r2SCAN+rVV10 run on MnFeAl2 (I-4m2), neutral antisite Fe on the Mn sublattice, 36-atom cell finished: electronic density of states near the Fermi level (within about 0.4 eV) = 0.475 states/eV per atom, near-EF spin polarization = -54.92 %, M_tot per cell = 47.23 μB, max. atomic spin moment ms = 3.206 μB
TASK run on TaCuAl2 (P4/mmm), neutral Cu-on-Al antisite, 32-atom cell finished: electronic density of states near the Fermi level (within about 0.4 eV) = 0.277 states/eV per atom
LDA run on BaAgSi (Immm), neutral missing Ba atom, 24-atom cell finished: electronic density of states near the Fermi level (within about 0.4 eV) = 0.595 states/eV per atom
PBEsol run on Nb5Ir4Rh (P4/mmm), Pd-for-Rh substitution, 1 in 4 finished: electronic density of states near the Fermi level (within about 0.4 eV) = 0.796 states/eV per atom
r2SCAN run on Ti5Ge3 (P63/mcm), Sc substituting for Ge, 1 in 12 finished: electronic density of states near the Fermi level (within about 0.4 eV) = 0.770 states/eV per atom
BEEF-vdW run on CdHg2Te3 (F222), Li substituting for Hg, 1 in 10 finished: electronic density of states near the Fermi level (within about 0.4 eV) = 0.349 states/eV per atom
AM05 run on Sr3InO (Pm-3m) finished: electronic density of states near the Fermi level (within about 0.4 eV) = 0.671 states/eV per atom
HSE06 run on Mg2Ni3In (P6_3/mmc), neutral antisite Mg on the In sublattice, 36-atom cell finished: electronic density of states near the Fermi level (within about 0.4 eV) = 0.416 states/eV per atom